formula	space group	system	functional	remark	IP [eV]
Cs₂AgRhF₆(110) surface	Fm3̄m, cubic	6.2 Å film	r2SCAN meta-GGA	-	5.29
Lu₂Te₃ (lutetium sesquitelluride)	Fddd, orthorhombic	(001) surface plane, 12.6 Å film	r2SCAN meta-GGA	-	5.25
ordered Ga₀.₂Al₀.₈As₀.₄Sb₀.₆(010) surface	Cm, monoclinic	6.3 Å film	GGA-PBEsol	-	5.04
Rb2SrSnTe4	I-42m	(001) surface, 8.0 Å film	PBEsol+D3(BJ)	-	5.21
SrCuBi(112̄0) surface	P6̄m2, hexagonal	9.1 Å film	HSE06 hybrid DFT	-	3.47
CuBiSeTe	R3̄m, rhombohedral	two-dimensional (2D) nanosheet, 1 layer	DFT-LDA	-	5.15
ZrS₂IBr	P1̄, triclinic	two-dimensional (2D) nanosheet, 1 layer	DFT-LDA	-	6.06
MgSn₂Sb₂(110) surface	Cmc2₁, orthorhombic	9.1 Å film	DFT-LDA	-	4.34
CsAlCl₄ (caesium tetrachloroaluminate)	Pnma, orthorhombic	(100) surface plane, 5.8 Å film	HISS	-	9.05
ordered Si₀.₅Sn₀.₅(100) surface	Pmna, orthorhombic	4.2 Å film, hydrogen-capped	r²SCAN+rVV10	-	5.11
CoBr₂ (cobaltous bromide)	P3̄m1, trigonal	two-dimensional (2D) nanosheet, 1 layer	LDA+U	-	6.75
Sr₂AsCl(112̄0) surface	R3̄m, rhombohedral	11.1 Å film	PBEsol+D3(BJ)	-	3.47
MgCd₂S₃(010) surface	Immm, orthorhombic	10.7 Å film	r²SCAN+rVV10	-	5.41
RbIF	-	(101) film, about 8 Å thick (on the ordered crystal's own axes), with Na for the outermost Rb	HISS	-	6.07
GeRhTe₃	R3̄, rhombohedral	two-dimensional (2D) nanosheet, 3 layers	rMS-RPBEl	-	4.73
CdHg₄ZnS₆(010) surface	Cm, monoclinic	6.1 Å film	r²SCAN+SOC	-	5.92
Na₂Li₂SrP₂(112̄0) surface	R3̄m, rhombohedral	4.4 Å film	GGA-PBEsol	-	2.86
InGa2As2Sb	I-4m2	(100) surface, 8.4 Å film	DFT-LDA	-	4.75
KNa₂P(110) surface	Fm3̄m, cubic	5.1 Å film	GGA-PBEsol	-	2.30
AgCd₂GaSe₄(010) surface	Cm, monoclinic	4.2 Å film	r²SCAN+D4	-	5.85
RbGeO6I	P312	(11-20) surface, 10.1 Å film	HSE06 hybrid DFT	-	7.45
zircon lutetium vanadate(100) surface	-	10.5 Å film	r2SCAN meta-GGA	-	7.68
Cd2ZnS2Te	Imm2	(010) surface, 8.4 Å film	DFT-LDA	-	5.40
Sc2Se3	R-3m	sheet, 3 layers	TASK	-	6.81
NaLiZnO₂(100) surface	C2/m, monoclinic	10.5 Å film	r2SCAN meta-GGA	-	4.14
ordered Cd₀.₂Hg₀.₈Se₀.₂Te₀.₈(010) surface	Imm2, orthorhombic	9.1 Å film	GGA-PBEsol	-	5.00
CeCoGeH(100) surface	P4/nmm, tetragonal	9.9 Å film	HSE06 hybrid DFT	-	3.36
RaPbTeO₆(112̄0) surface	P312, trigonal	11.0 Å film	HSE12s	-	8.27
K₂CdSbH(100) surface	P2₁/m, monoclinic	7.1 Å film	HSE06 hybrid DFT	-	2.18
CuSO₄ (cupric sulfate)	-	two-dimensional (2D) nanosheet	GGA-PBEsol	-	7.07
H₃OBr	-	neutral oxygen vacancy in a sheet, 35-atom cell	GGA-PBEsol	doubtful	7.26
InAl4As2Sb3	Cm	(010) surface, 4.3 Å film	r2SCAN meta-GGA	-	5.45